{"compound": "free-standing (101) slab of tetragonal (P42/nmc) HfO2 with 5 cation layers", "system": "indexed on a 3.6 × 3.6 × 5.2 Å cell, with 2 H2O taken up on each face per 45 Å² cell", "method": "LDA on r²SCAN+rVV10 geometries", "remark": "the same calculation in r2SCAN+rVV10 missed its lab check; it may have no barrier to the lower form; only metastable", "surface formation energy (mean of both faces, relative to the crystal and free H2O at 0 K) [J m⁻²]": 0.13, "adsorption energy per H2O relative to the bare film (negative if favorable) [eV]": -1.881}
{"compound": "free-standing (100) slab of tetragonal (P42/nmc) ZrO2 with 8 cation layers", "system": "indexed on a 3.6 × 3.6 × 5.2 Å cell, with 1 × (O replaced by 2 F) on each face per 37 Å² cell", "method": "PBEsol on r²SCAN+rVV10 geometries", "remark": "not checked against measurements; it may have no barrier to the lower form; only metastable", "surface formation energy (mean of both faces, relative to the crystal and free HF and H2O at 0 K) [J m⁻²]": 0.30, "ΔE vs. bulk m-phase (P21/c) and free HF and H2O at 0 K [meV per cation]": 167.1, "absolute vacuum-level difference between the two surfaces [eV]": 0.00}
{"compound": "polar o-phase (Pca21) Hf0.5Zr0.5O2 (001) film with 6 layers of metal ions and vacuum on both sides", "system": "polar axis c, Hf and Zr in alternate planes, with 1 × (O replaced by N on the positive face and O replaced by F on the negative face) per 26 Å² cell", "method": "r²SCAN+rVV10", "remark": "not checked against measurements", "surface formation energy (mean of both faces, relative to the crystal and free HF and NH3 and H2O at 0 K) [J m⁻²]": 2.54, "energy relative to the bulk monoclinic (P21/c) phase and free HF and NH3 and H2O at 0 K [meV per cation]": 738.8, "bulk energy of the parent phase with respect to monoclinic P21/c bulk [meV per cation]": 39.3, "vacuum level difference between the polar faces (positive minus negative) [eV]": 0.43}
{"compound": "cubic Al", "space_group": "Fm-3m", "system": "(11 -1 1) face, unreconstructed, vicinal to (100)", "method": "DFT-PBEsol", "remark": "not checked against measurements", "surface formation energy [J m⁻²]": 1.14}
{"compound": "free-standing α-Al2O3(10-10) slab (corundum, R-3c) with 12 cation layers", "system": "indexed on a 4.8 × 4.8 × 13.0 Å cell, at +2% biaxial strain, bare", "method": "r²SCAN+rVV10", "remark": "not checked against measurements", "surface formation energy (mean of both faces, relative to the equally strained crystal) [J m⁻²]": 2.57, "energy relative to the bulk α (corundum, R-3c) phase without strain [meV per cation]": 456.0, "energy of the equally strained crystal that it was cut from relative to the bulk α (corundum, R-3c) phase without strain [meV per cation]": 28.1, "absolute vacuum-level difference between the two surfaces [eV]": 0.00}
{"compound": "(0001)-cut slab of B4 (wurtzite, P63mc) ZnO with 3 cationic layers and vacuum on both sides", "system": "2×2 cell, with 1 × (O²⁻ added on the positive face and O²⁻ taken off on the negative face) per 36 Å² cell", "method": "PBEsol on r²SCAN+rVV10 geometries", "remark": "not checked against measurements", "surface formation energy (mean of both faces) [J m⁻²]": 1.44, "energy relative to bulk wurtzite (P63mc) [meV per cation]": 541.8, "vacuum level difference between the polar faces (positive minus negative) [eV]": -0.20}
{"compound": "orthorhombic Ni2Si", "space_group": "Pnma", "system": "(001) slab, outer planes as cut: Ni/Ni/Si/Ni at depths of 0.0/0.7/1.3/1.7 Å, axes: 5.0 × 3.7 × 7.0 Å", "method": "optB88-vdW//rev-vdW-DF2", "remark": "not checked against measurements", "surface formation energy (at mid-range chemical potentials) [J m⁻²]": 2.36}
{"compound": "a free-standing (10-10) film of 6 cation layers cut from wurtzite (P63mc) AlN", "system": "bare", "method": "HSE06 on r²SCAN+rVV10 geometries", "remark": "not checked against measurements", "surface formation energy (mean of both faces) [J m⁻²]": 2.36, "energy relative to bulk wurtzite (P63mc) [meV per cation]": 378.3, "absolute vacuum-level difference between the two surfaces [eV]": 0.00}
{"compound": "ZrSi2", "space_group": "Cmcm", "system": "(110) surface, outer planes as cut: Si/Si/Si/Zr at depths of 0.0/0.4/1.1/1.6 Å, axes: 3.7 × 14.8 × 3.7 Å", "method": "rev-vdW-DF2", "remark": "not checked against measurements", "surface formation energy (at mid-range chemical potentials) [J m⁻²]": 1.81, "surface formation energy (Si-poor limit) [J m⁻²]": 1.84, "surface formation energy (Si-rich limit) [J m⁻²]": 1.78}
{"compound": "free-standing GeO2(101) thin film (rutile, P42/mnm, 6 cation layers)", "system": "bare", "method": "PBEsol on r²SCAN+rVV10 geometries", "remark": "not checked against measurements", "surface formation energy (mean of both faces) [J m⁻²]": 1.61, "total energy referenced to the bulk rutile structure (space group P42/mnm) [meV per cation]": 387.3, "absolute vacuum-level difference between the two surfaces [eV]": 0.01}
{"compound": "a free-standing (11-20) film of 7 cation layers cut from wurtzite (P63mc) GaN", "system": "bare", "method": "PBEsol on r²SCAN+rVV10 geometries", "remark": "not checked against measurements", "surface formation energy (mean of both faces) [J m⁻²]": 1.86, "energy relative to bulk wurtzite (P63mc) [meV per cation]": 475.9, "absolute vacuum-level difference between the two surfaces [eV]": 0.00}
{"compound": "orthorhombic TiSi", "space_group": "Pnma", "system": "(110) slab, outer planes as cut: Ti/Si/Si/Ti at depths of 0.0/0.4/0.7/1.1 Å, axes: 6.5 × 3.6 × 5.0 Å", "method": "rev-vdW-DF2", "remark": "not checked against measurements", "surface formation energy [J m⁻²]": 2.05}
{"compound": "hexagonal Pd2Si", "space_group": "P-62m", "system": "(10-11) slab, outer planes as cut: Pd/Si/PdSi/Si at depths of 0.0/0.2/0.7/1.2 Å", "method": "r²SCAN+rVV10//rev-vdW-DF2", "remark": "not checked against measurements", "surface formation energy (at mid-range chemical potentials) [J m⁻²]": 1.77}
{"compound": "6-cation-layer unsupported (100) slab of anatase TiO2 (space group I41/amd)", "system": "bare", "method": "r²SCAN+rVV10", "remark": "not checked against measurements", "surface formation energy (mean of both faces) [J m⁻²]": 0.95, "absolute vacuum-level difference between the two surfaces [eV]": 0.00}
{"compound": "NiSi2", "system": "(113) slab, fluorite structure, unreconstructed, terrace ending in a whole Si-Ni-Si layer, vicinal to (111), second lowest-energy edge termination in PBEsol at midway chemical potentials, whose least coordinated atom is Si with 5 neighbours, with 1 more Si atom per period than the crystal and its terraces would have", "method": "DFT-PBEsol", "remark": "not checked against measurements", "surface formation energy (chemical potentials midway between the pure elements' limits) [J m⁻²]": 1.74}
{"compound": "monoclinic CuAl", "space_group": "C2/m", "system": "(001) slab, outer planes as cut: Cu/Cu/Al/Al at depths of 0.0/0.1/1.3/1.5 Å, axes: 12.1 × 4.1 × 6.9 Å", "method": "RPBE//rev-vdW-DF2", "remark": "not checked against measurements", "surface formation energy (at mid-range chemical potentials) [J m⁻²]": 1.37}
{"compound": "cubic TiN", "space_group": "Fm-3m", "system": "(221) slab, unreconstructed, vicinal to N-ended (111), lowest-energy edge termination in PBEsol at midway chemical potentials, whose least coordinated atom is N with 3 neighbours, with 0.67 fewer N atoms per period than the crystal and its terraces would have", "method": "LDA on rescaled PBEsol geometries", "remark": "not checked against measurements", "surface formation energy (chemical potentials midway between the pure elements' limits) [J m⁻²]": 3.65}
{"compound": "hexagonal NbSi2", "space_group": "P6422", "system": "(11-21) slab, outer planes as cut: NbSi2/Si/NbSi/Si at depths of 0.0/0.3/0.4/1.8 Å", "method": "rev-vdW-DF2", "remark": "not checked against measurements", "surface formation energy [J m⁻²]": 2.69}
{"compound": "orthorhombic HfSi", "space_group": "Pnma", "system": "(010) slab, axes: 6.9 × 3.8 × 5.2 Å", "method": "RPBE//rev-vdW-DF2", "remark": "not checked against measurements", "surface formation energy [J m⁻²]": 1.69}
{"compound": "VSi2", "space_group": "P6222", "system": "(10-13) surface, outer planes as cut: Si2/V/Si2/Si at depths of 0.0/0.3/0.6/0.9 Å", "method": "optB88-vdW//rev-vdW-DF2", "remark": "not checked against measurements", "surface formation energy (at mid-range chemical potentials) [J m⁻²]": 2.32}
{"compound": "cubic Rh", "space_group": "Fm-3m", "system": "(7 -1 1) face, unreconstructed, vicinal to (100)", "method": "DFT-PBEsol", "remark": "not checked against measurements", "surface formation energy [J m⁻²]": 2.93}
{"compound": "RhSi", "space_group": "Pnma", "system": "(100) surface, outer planes as cut: Si/Rh2/Si/Si at depths of 0.0/1.0/2.1/2.8 Å, axes: 5.6 × 3.1 × 6.4 Å", "method": "optB88-vdW//rev-vdW-DF2", "remark": "not checked against measurements", "surface formation energy [J m⁻²]": 2.50}
{"compound": "free-standing fluorite (Fm-3m) CeO2(110) slab with 5 cation layers", "system": "bare", "method": "r²SCAN on r²SCAN+rVV10 geometries", "remark": "not checked against measurements", "surface formation energy (mean of both faces) [J m⁻²]": 1.23, "energy relative to the bulk cubic (fluorite, Fm-3m) phase [meV per cation]": 641.6, "absolute vacuum-level difference between the two surfaces [eV]": 0.00}
{"compound": "β-Ga2O3(100) slab in vacuum (6 cation layers, bulk space group C2/m)", "system": "indexed on a 12.2 × 3.0 × 5.8 Å cell, 2×1 cell, with 1 × (O added as a peroxide) on each face per 35 Å² cell", "method": "r²SCAN on r²SCAN+rVV10 geometries", "remark": "not checked against measurements", "surface formation energy (mean of both faces, relative to the crystal and free O2 at 0 K) [J m⁻²]": 1.21, "energy relative to the bulk β (C2/m) phase and free O2 at 0 K [meV per cation]": 222.6, "E_ads per O bound as peroxide (vs. bare film + O2, negative if favorable) [eV]": 1.184, "absolute vacuum-level difference between the two surfaces [eV]": 0.01}